Simulation summary

Crystal & System & Method & Remark & ⁶⁷Zn quadrupole coupling constant (C_Q) [MHz] \\
\hline
amorphous InGaZnO$_4$ quenched at 270 K/ps & Zn atom (bonded to 3 O; to 4 O without the defect; 3.75 Å from the defect) at an O vacancy (charge 0; the missing O was bonded to 1 In, 1 Ga and 1 Zn; nearest metals Zn at 1.3 Å, Ga at 2.0 Å, In at 2.4 Å, Ga at 3.2 Å and Ga at 3.5 Å) & LAK on r2SCAN geometries & such values missed their lab check; a learned potential made the glass & 43.6 \\